Calculated properties

r2SCAN gives Cu₂VGe (space group I4/mmm, tetragonal) an average volume per atom of 12.9 Å^3/atom.